Q: What does DD-r²SCANH with spin-orbit coupling give for La2SiO4(CN2) (space group P21/c)?
A: The excess of the least direct gap over the band gap by DD-r2SCANH is 0.13 eV.